DFT results

* bare (111) face of copper, reaction Hf(NMe2)4 → Hf(NMe2)3* + NMe2* (Hf(NMe2)4 = tetrakis(dimethylamido)hafnium) at a full inhibitor layer of 1-hexyne (bound by BuCCH → C6H9* + ½ H2; 6.1 per nm²), 1.48 nm² surface unit cell, gas-phase pressure of 10 Pa: transition-state theory on r2SCAN+rVV10 (remark: not checked against measurements; a surface atom is drawn up, over an unknown barrier; from a constrained structure, not a true saddle; its electronic state is in doubt; the final products' energy is unknown; with estimated vibrations) log10(r_net / s⁻¹) per site at 150 °C, competing reactions neglected -52.4, log10(r_net / s⁻¹) per site at 250 °C, competing reactions neglected -43.4, log10(r_net / s⁻¹) per site at 350 °C, competing reactions neglected -37.3
* amorphous InGaZnO4 generated with a cooling rate of 270 K/ps, O atom (bonded to 3 Ga; to 1 In and 3 Ga without the defect; 3.38 Å from the defect) at an O vacancy (charge +2; the missing O was bonded to 1 In and 2 Ga; nearest metals Ga at 2.1 Å, In at 2.2 Å, Ga at 2.4 Å, Zn at 3.0 Å and Ga at 3.0 Å): r2SCAN (remark: not checked against measurements; a learned potential made the glass; includes a lasting rearrangement of the glass; without the cell's charged background, about 0.2 eV higher per unit of positive charge; with the core hole its sign may differ) initial-state O 1s core-level shift (CLS) from the mean O binding energy in the defect-free film -0.05 eV, initial-state O 1s core-level binding energy shift relative to the same atom in the defect-free structure -0.30 eV
* NH3-assisted hydrolysis of the Si–O bond in Si(OSiH3)2(CH3)-OSiH3 (a low-k organosilicate cluster model) in aqueous solution, associative pathway, 3 additional explicit waters, etchant concentration 1 mol/L: ωB97M-V/SMD//B3LYP-D4 (remark: this method missed its lab check; the change with temperature is unreliable) largest free energy barrier at 80 °C measured from the reactants or any preceding minimum 87.5 kJ/mol, log10 of the pseudo-first-order Eyring rate constant per bond in s⁻¹ at 80 °C and 1 mol/L etchant -0.1
* w-Al0.67Sc0.33N(0001) capacitor (Al(111) electrodes, shorted, V = 0), 10-cation-layer monodomain film, zigzag-chain ordering of the minority cation, abrupt interfaces, face-centered cubic aluminum strained to match: HSE06 band edges on the r2SCAN+rVV10 line-up (remark: this method missed its lab check; an electrode reconstructed) n-type Schottky barrier with polarisation pointing away from the interface 1.29 eV, electron injection barrier at the electrode to which the polarization points 1.46 eV, φBp at the interface where P points from the electrode into the film 2.97 eV, φBp at the interface where P points from the film into the electrode 2.80 eV
* AlN (aluminum nitride), nitrogen-site vacancy, spin magnetic moments of 1 and 0 μB in charge states 0 and -1, respectively: DD-r2SCAN (remark: the spin is unsure) total mass-weighted distortion ΔQ (0/-1) 1.49 amu^½ Å, maximum atomic displacement between charge states 0 and -1 0.11 angstrom
* transition state for C diffusion into Pd(111), C areal density 1.7 nm⁻², path endpoints: lowest-energy subsurface sites ≤ 2.15 Å and 2.15–4.3 Å deep: rev-vdW-DF2 C z-coordinate relative to the top atoms of the clean slab (positive towards vacuum) -2.43 angstrom, nearest C–Pd separation 1.83 angstrom, net Bader charge of C -0.18 e
* TiN(111) with a full monolayer of O at the next-layer N lattice sites and 1/3 ML H bonded to O, reaction O-H* + MoCl5 → O-MoCl4* + HCl at a full inhibitor layer of trimethoxy(propyl)silane (bound by Si(nPr)(OMe)3 + H* → SiC5H13O2* + CH4O; 1.8 per nm²), 1.62 nm² surface unit cell: r2SCAN+rVV10 (remark: not checked against measurements) final-state energy with products adsorbed, relative to reactants at infinite separation -1.19 eV, ΔE_rxn (separated reactants → separated products) -0.79 eV
* H-covered Si(110) surface, apart from the reacting sites, reaction BCl3(g) → BCl2* + Cl* (dissociative adsorption) at two bonded surface atoms (bare Si and bare Si), surface cell area 1.25 nm²: HSE06-D3(BJ)//r2SCAN+rVV10 with a CCSD(T) cluster correction (remark: not checked against measurements) E_ads before reaction (negative = bound) -0.40 eV, reaction energy relative to the separated reactants -2.40 eV
* a Si vacancy near the interface of SiO2 on the polar faces of 4H-SiC, 3.2 Å into the 4H-SiC from interface 1, the Si face, (0001), of 4H-SiC against SiO2: r2SCAN (remark: one site in one model; the defect moves or rebonds away from this site; the same calculation in HSE06 missed its lab check) +2/+1 CTL referenced to the 4H-SiC VBM 0.78 eV, +1/-1 CTL referenced to the 4H-SiC VBM 1.22 eV
* the gas-phase reaction CH3C(O)CHCO → CH3C(CH)O + CO: PBE0-D3(BJ) (remark: not checked against measurements; a ground state's spin is unsure) ΔrH(298 K) 341.2 kJ/mol, entropy change on reaction at a temperature of 298 K and a pressure of 1 bar 163 J/(mol K)
* bare (110) face of molybdenum, bis(diethylamino)silane adsorbed, 1.12 nm² surface unit cell: transition-state theory on optB88-vdW//r2SCAN+rVV10 (remark: not checked against measurements; crowded by its periodic images) activation energy of non-dissociative desorption at 250 °C (Arrhenius) 3.18 eV, log10 k_des (k_des in s⁻¹) for desorption of the intact molecule at 150 °C -17.4, log10 k_des (k_des in s⁻¹) for desorption of the intact molecule at 250 °C -10.1, log10 k_des (k_des in s⁻¹) for desorption of the intact molecule at 350 °C -5.2, log10 k_des (k_des in s⁻¹) for desorption of the intact molecule at 450 °C -1.7
* the Σ51 (117)[1-10] symmetric tilt grain boundary in CsCl-type NiAl: r2SCAN r_max of interstitial sites (site centre to nearest nucleus) 2.01 angstrom
* gaseous Rh(SiH3)Cl2: ωB97M-V//ωB97X-D3(BJ) ground-state spin degeneracy 2S+1 3
* methylated amorphous SiO2 with 2.8 × 10¹⁴ Si-CH3/cm² and 1.4 × 10¹⁴ OH/cm² (SiOCH model), reaction Ru(tmm)(CO)3 → Ru(tmm)(CO)2* + CO (Ru(tmm)(CO)3 = tricarbonyl(trimethylenemethane)ruthenium) at a full inhibitor layer of bis(dimethylamino)dimethylsilane (bound by SiMe2(NMe2)2 + H* → SiC4H12N* + C2H7N; 0.7 per nm²), 1.45 nm² surface unit cell, gas-phase pressure of 10 Pa: transition-state theory on optB88-vdW//r2SCAN+rVV10 (remark: not checked against measurements; from a constrained structure, not a true saddle; one patch of a glass that a learned potential made; the constraint may raise the top; the slab may have a lower form; with estimated vibrations) log10(r_net / s⁻¹) per site at 150 °C, competing reactions neglected -22.9, log10(r_net / s⁻¹) per site at 250 °C, competing reactions neglected -18.7, log10(r_net / s⁻¹) per site at 350 °C, competing reactions neglected -15.7
* gas-phase ion-pair formation e⁻ + SiMe2(NHtBu) → SiMe2⁻ + NHtBu⁺ (rearranged) + e⁻: r2SCAN-D4//ωB97X-D3(BJ) (remark: not checked against measurements) thermochemical threshold Eth(0 K) 7.66 eV
* rearranged form of bare C54-TiSi2(001), after adsorbing 0.6 Cl per nm², removal of one surface atom as Ti(g), surface unit cell of 1.57 nm²: r2SCAN+rVV10 (remark: not checked against measurements; a rebuilt layer, which a real surface needn't reach; an upper bound) lowest removal energy found among the sites, with any ligands supplied by the surface 6.88 eV
* Ta_ad on Si/Ta-terminated C40-TaSi2(11-20), unreconstructed surface, lowest-energy termination: r2SCAN (remark: this method missed its lab check on pure metals' adatoms; a lower path may exist; uses lower magnetic states in which it wasn't relaxed; this ideal face wouldn't be stable in equilibrium) hopping barrier along [001] 3.66 eV, activation energy Q for [001] diffusion, formation plus migration, at exact stoichiometry and 300 °C 4.70 eV, migration barrier along [001] relative to the lowest metastable state on the path 2.93 eV, activation energy for migration across [001] 3.08 eV, total activation energy of diffusion (E_form + E_mig), direction perpendicular to [001], stoichiometric crystal at 300 °C 4.12 eV, migration barrier across [001] relative to the lowest metastable state on the path 1.66 eV
* RhAl (rhodium aluminide) (Pm-3m), F randomly substituted for Rh, 2.8 defects per 100 lattice sites, i.e. 6% of the Rh sublattice: r2SCAN on PBEsol geometries (remark: many defects may have changed form on relaxing) Fermi-level DOS per atom 0.18 states/(eV atom)
* HF2⁻ attack in water that opens the Si(OH)2O(SiH2O) ring (a cluster mimicking strained SiO2) at the Si–O bond of Si(OH)2-O, associative pathway, 3 additional explicit waters, etchant concentration 1 mol/L: ωB97M-V/C-PCM//B3LYP-D4 (remark: this method missed its lab check) largest free energy barrier at 25 °C measured from the reactants or any preceding minimum 21.1 kJ/mol, log10 of the pseudo-first-order Eyring rate constant per bond in s⁻¹ at 25 °C and 1 mol/L etchant 9.1
* reaction Ir(EtCp)* → Ir* + (EtCp)* on Ir(211): RPBE//rev-vdW-DF2 (remark: this method puts whole depositions too far uphill) reaction energy E_rxn, non-interacting separate adsorbates 0.04 eV
* amorphous InGaZnO_x (In/Ga/Zn molar ratio 5/1/6), O atom (neighbours Zn at 1.95 Å (which has 4 O), Zn at 1.97 Å (4 O), In at 2.03 Å (5 O); 2.95 Å from the defect) at an O vacancy holding one H (charge -1; as H on metal; the missing O was bonded to 1 In, 1 Ga and 1 Zn; nearest metals Ga at 1.6 Å, In at 2.2 Å, Zn at 2.9 Å, In at 3.3 Å and In at 3.5 Å): LAK ΔSCF on r2SCAN geometries (remark: not checked against measurements; a learned potential made the glass; it may ionize in a larger cell; metals trap two of the electrons, and in HSE06 such forms are almost never as stable as charge +1; without the cell's charged background, about 0.2 eV higher per unit of positive charge) XPS chemical shift ΔEb of the O 1s level relative to its mean in the defect-free film -0.48 eV
* β-ZrF4(100), reaction ZrCl2* + F* + HCl(g) → ZrCl3* + HF(g) at a top Zr atom (originally bonded to 6 F), 1.54 nm² cell: rev-vdW-DF2//r2SCAN+rVV10 (remark: not checked against measurements; a state may be metastable) reaction energy of the ligand's uptake 0.59 eV
* gas-phase dissociative electron attachment e⁻ + Hf(CH2Ph)Cl3 → HfCl3⁻ + CH2Ph: r2SCAN-D4//ωB97X-D3(BJ) (remark: not checked against measurements) thermochemical threshold Eth(0 K) 1.69 eV
* adlayer of CoCp on Co/Si-terminated CoSi(100), 1.56 nm² surface supercell: RPBE//rev-vdW-DF2 (remark: not checked against measurements) average formation energy per adsorbate at a coverage of 0.6 nm⁻², relative to bulk Co and gas-phase CH4 and H2 5.62 eV, average formation energy per adsorbate at a coverage of 1.9 nm⁻², relative to bulk Co and gas-phase CH4 and H2 5.76 eV, average formation energy per adsorbate at a coverage of 2.6 nm⁻², relative to bulk Co and gas-phase CH4 and H2 5.82 eV, average formation energy per adsorbate at a coverage of 3.2 nm⁻², relative to bulk Co and gas-phase CH4 and H2 6.40 eV, average formation energy per adsorbate at a coverage of 3.8 nm⁻², relative to bulk Co and gas-phase CH4 and H2 6.79 eV